Simulation summary

* 1T-HfSe₂ (space group P3̄m1), element: Se: r2SCAN+rVV10 energy of a vacancy of Se in a face 4.07 eV